Calculated properties

- BaZrAs2 (P6_3/mmc): PBEsol bulk modulus K 69 GPa
- Sc4TiO8 (C2/m): rigid-ion Morse (force field) (remark: doubtful: it relaxed to a cell whose proportions differ from the given one's by over 8%) bulk modulus K 131 GPa
- RhLiCu4 (F-43m): HSE06 bulk modulus K 114 GPa
- Ba2Sr2AsSbCl2 (P2/m): PBEsol bulk modulus K 26 GPa